Simulation summary

tetragonal Y4MoAl3 [I4/mmm], on the lattice of Sc4MoAl3; PBEsol; density of states within about 0.2 eV of the Fermi energy 0.678 states/eV per atom
orthorhombic BeZnS2 [Pmn21]; r2SCAN; ⟨ε∞⟩ 5.216; mean long-wavelength refractive index 2.284
orthorhombic CsRb3Sr2Ca2As4 [Fmm2]; PET-OMat-S (machine-learned potential); volume 38.7 Å³/atom
hexagonal NaZnP [P63/mmc]; PBEsol; directionally averaged hole effective mass (harmonic mean) 0.202 m₀; VRH shear modulus G 30.28 GPa; isotropic Young's modulus in the Voigt–Reuss–Hill (VRH) scheme 74.17 GPa; Voigt-Reuss-Hill Poisson ratio ν_VRH 0.225; polycrystalline longitudinal elastic wave velocity vl 5.042 km/s
tetragonal ScRh2Ag [P4/mmm]; HSE06; θD^el 346.5 K
cubic Ca2AlVO6 [Fm-3m]; PBEsol (remark: doubtful); static dielectric constant ε0 78.6
2H-GaSb; r2SCAN; mass per unit volume 5.519 g cm⁻³; mean nearest-neighbour (NN) spacing 2.652 Å; a-axis length 4.321 Å; unit cell dimension c 7.127 Å; mean distance between the gallium site and the 4 closest atoms 2.655 Å [experimental value: GaSb (cubic, F-43m): density 5.61 g/cm³]
trigonal RaMgBiH [P3m1]; PBEsol; directionally averaged hole effective mass (harmonic mean) 0.686 m₀; VRH shear modulus G 22.30 GPa; isotropic Young's modulus in the Voigt–Reuss–Hill (VRH) scheme 54.44 GPa; C11 77.50 GPa; C12 25.23 GPa
K2CuAuO4 [Amm2]; r2SCAN; CBM effective mass 1.46 m₀
PrRuSi [P4/nmm]; r2SCAN; density of states within about 0.2 eV of the Fermi energy 0.660 states/eV per atom
CsRbGeF4Br2 [I-4m2]; PBEsol; calculated bandgap energy 3.77 eV
hexagonal Ca2PtAuP2 [P-6m2]; optPBE-vdW (remark: without LO-TO splitting); ω_max(Γ) 283 cm-1